Computed values

| Formula | Space group | System | Functional | Remark | Result |
|---|---|---|---|---|---|
| diamond cubic Si | - | fluorine on a lattice site, uncharged, 1 unpaired e⁻, fluorine relaxed to a quasi-interstitial position beside the vacated site | HSE06 (partly with r2SCAN force constants) + T-matrix and Boltzmann transport | the same calculation in r2SCAN missed its lab check; leaves out scattering by the defect's spin or reorientation; rough, as its spin state depends on the k-points; rough, as an atom is too loosely held to be harmonic | lattice thermal conductivity at 300 K (1e17 defects/cm³) 172 W/(m K); lattice thermal conductivity at 300 K (1e18 defects/cm³) 160 W/(m K); lattice thermal conductivity at 300 K (1e19 defects/cm³) 115 W/(m K); lattice thermal conductivity at 300 K (1e20 defects/cm³) 50.1 W/(m K) |
| HfSiTe | P4/nmm | r2SCAN structure | r2SCAN+SOC + Boltzmann transport with a constant mean free path | the same calculation in r2SCAN missed its lab check; without dispersion, so weakly bound layers or chains may lie too far apart; so anisotropic that a polycrystal's value can lie far from the mean | ordinary weak-field Hall coefficient at 295 K (negative if electron-like) (field along a) -8.90 ×10⁻¹⁰ m³/C; ordinary weak-field Hall coefficient at 295 K (negative if electron-like) (field along c) 0.561 ×10⁻¹⁰ m³/C; ordinary weak-field Hall coefficient at 295 K (negative if electron-like) (averaged over directions) -5.75 ×10⁻¹⁰ m³/C |
| CH2C(O)CHC(CH)O + O → CH2C(O)CHC(C)O + OH reaction with all species adsorbed on Ru(10-11) | - | - | harmonic transition-state theory on rev-vdW-DF2 | this method missed its lab check on barriers | log10 of the forward rate constant in s⁻¹ (200 °C, per site at unit coverages) -2.2; log10 of the forward rate constant in s⁻¹ (300 °C, per site at unit coverages) 0.5; log10 of the forward rate constant in s⁻¹ (400 °C, per site at unit coverages) 2.4; log10 of the backward rate constant in s⁻¹ (300 °C, per site at unit coverages) 1.7 |
| OH-covered monoclinic ZrO2(-111) (2.3 terminal OH nm⁻², 2.3 bridging OH nm⁻², 2.3 H2O nm⁻²) | - | band of the scissor of OH2 bonded to Zr (3 modes per cell), computational cell 1.3 nm² in area | PBEsol | not checked against measurements | infrared intensity (per cell, field normal to the surface) 10 km/mol |